* interstitial Si near the interface of SiO2 on Si3N4, 2.4 Å into the amorphous Si3N4 from interface 1, bonded to 2 N + 1 O + 1 Si at charge +2, bonded to 2 N + 1 Si at charge -2, Fermi level at the VBM of amorphous Si3N4, against Si: r²SCAN (remark: one site in one model; includes a wider rearrangement of the stack; not checked against measurements) formation energy, charge state +1 0.69 eV
* interstitial oxygen in amorphous Ga2O3, at a site where it rests at charge 0 as a peroxide ion, with O bonded to Ga at 2.14 Å, Ga at 2.16 Å, and O bonded to Ga at 1.84 Å: DD-PBE0 (remark: a learned potential made the glass; not checked against measurements, and a related check on crystals missed; a single hole may be bound too weakly; one site in one model; a lower form of another sort isn't counted) double acceptor level (-/2-) above E_v 1.93 eV
* uncovered, distorted (100) face of TaN in its cubic phase, Si atom (bonded to 2 H and 2 N, and to N of the surface) of intact adsorbed SiH2(NHtBu)2, coverage 0.65 per nm²: RPBE ΔSCF on r2SCAN+rVV10 geometries (remark: its lab check passed, but had no case like this; the thin slab distorts; the surface is metastable, as it has a lower form; the slab is probably too thin, so it may be 0.4 eV off) binding energy of the Si 2p3/2 photoemission line (zero at the Fermi level, calibrated using one measured line) 102.28 eV
* amorphous In-Ga-Zn oxide (In:Ga:Zn = 3:2:1), O atom (bonded to 1 In, 1 Ga and 2 Zn; 3.82 Å from the defect) at interstitial H (charge -1; as a hydroxyl; nearest metals Ga at 2.5 Å, In at 2.7 Å, In at 2.9 Å, In at 2.9 Å and In at 3.0 Å): HSE06 on r2SCAN geometries (remark: such values missed their lab check; a learned potential made the glass; it may ionize in a larger cell; metals trap two of the electrons, and in HSE06 such forms are almost never as stable as charge +1; includes a lasting rearrangement of the glass) NQCC C_Q for ¹⁷O -2.30 MHz
* the reaction Si2Cl6* → SiCl2SiCl3* + Cl* on Co/Si-terminated CoSi(100) precovered with 2.6 Me-amd per nm², 1.56 nm² cell, Me-amd: N,N'-dimethylacetamidinate: harmonic transition-state theory on rev-vdW-DF2 (remark: this method missed its lab check on clean surfaces' barriers; the saddle has no imaginary mode on a rigid slab; may be too fast, as any rise to the separated fragments isn't counted) log10 of the forward rate coefficient in s⁻¹ at 200 °C 11.3, log10 of the forward rate coefficient in s⁻¹ at 300 °C 11.5, log10 of the forward rate coefficient in s⁻¹ at 400 °C 11.7, log10 of the reactive sticking probability at 300 °C, assuming no blocking by the layer 0.0
* decomposition of adsorbed SiF(CH3)3 to adsorbed SiF(CH3)2 and adsorbed CH3 on the Pt(111) surface: optB88-vdW//rev-vdW-DF2 (remark: not checked against measurements) Δ_rE for separately adsorbed species -0.98 eV
* parallel bilayer MoSi2N4, AbBcBbA BcCaCcB → AbBcBbA CaAbAaC sliding, under a vertical pressure of 2 GPa, sites lettered from the bottom, anions in capitals: r2SCAN+rVV10 (remark: not checked against measurements) line energy of a shear domain wall in the Frenkel-Kontorova model 2.040 eV/nm, Frenkel-Kontorova tensile soliton energy 3.421 eV/nm, Frenkel–Kontorova width of a tensile-type domain wall 9.69 nm
* Zn atom inserted into amorphous Nb2O5, charge +2, mean over cells: DD-PBE0 on r2SCAN geometries (remark: not checked against measurements; a learned potential made the glass) E_m for migration 10 Å away from the lowest-energy site 1.11 eV
* wurtzite GaN in P63mc, Nb on Ga's site, charge 0, spin 1, about C3v symmetry, nucleus: Ga with 4 N at 1.93 to 1.96 Å, 3.32 Å from the atom with the most spin, mean of 3 alike: r2SCAN on HSE06 geometries ⁶⁹Ga quadrupolar coupling constant C_Q -4.80 MHz, net unpaired spin inside the atomic Voronoi polyhedron 0.013 electrons
* O vacancy in the near-interface region of La-doped HfO2/SiO2 on Si(001), 1.0 Å into the amorphous HfO2 from interface 2, the first interface of SiO2 with HfO2, total charge +1, reaction: H in the O vacancy → the vacancy + H on a nearby anion: HISS (remark: one path at one site in one model; an end point may not be fully relaxed; may include a change elsewhere in the stack; the path dips below its start; not checked against measurements) forward energy barrier 1.48 eV, energy of reaction (final minus initial state) 0.74 eV
* Al4Sb3As in P-43m, Er on Al's site, an ordered alloy: HSE06 d_min(Er–As), q = 0 2.75 angstrom, Δr(Er) from the lattice site, q = 0 0.20 angstrom
* amorphous InZnO_x (In/Zn = 2/1), In atom (bonded to 5 O; 3.43 Å from the defect) at an O vacancy holding one H (charge +1; as H on metal; the missing O was bonded to 3 In; nearest metals In at 2.0 Å, In at 2.3 Å, In at 3.4 Å, In at 3.6 Å and In at 3.8 Å): HSE06 on r2SCAN geometries (remark: such values missed their lab check, which had only other elements; a learned potential made the glass) ¹¹⁵In C_Q 126 MHz
* Ni(iPr-amd)2* → Ni(CH3CH(CH2)NC(CH3)NCH(CH3)CH3)(iPr-amd)* + H* on Al/Ni-terminated NiAl(110) in the presence of 1.8 preadsorbed CH3CH(CH2)CH3 per nm², 1.64 nm² cell, iPr-amd: N,N'-diisopropylacetamidinate: rev-vdW-DF2 (remark: this method missed its lab check on clean surfaces' barriers) activation energy (E_a) relative to the adsorbed reactant state 1.01 eV
* antipolar orthorhombic (Pbca) Hf0.5Zr0.5O2 with Sc on 3.12% of the cation sites and H on 1.56% of the anion sites, stress-free, one quasi-random Zr16Hf15ScO63H cell: r²SCAN (remark: not checked against measurements) shortest axis of the pseudocubic unit cell 5.025 angstrom, intermediate axis length of the pseudocubic unit cell 5.082 angstrom, longest pseudocubic lattice parameter 5.246 angstrom
* gas-phase dissociative ionization e⁻ + CrO2(OH)(OiPr) → CrO(OH)(OiPr)⁺ + O + 2 e⁻: r2SCAN-D4//ωB97X-D3(BJ) (remark: not checked against measurements; the double hybrid and the other functionals disagree) thermochemical onset at 0 K 13.33 eV
* In_P near the interface of pseudomorphic In0.5Ga0.5As on InP(001), 8.1 Å into the InP from interface 1, at a site bonded to 4 In, Fermi level at the VBM of In0.5Ga0.5As, against tetragonal In and black P: HSE06 (remark: one site in one model; a hybrid's energy for a metal is a doubtful reference; not checked against measurements) formation energy, charge state +1 2.88 eV, formation energy, charge state 0 3.02 eV, formation energy, charge state -1 3.49 eV, formation energy, charge state -2 4.37 eV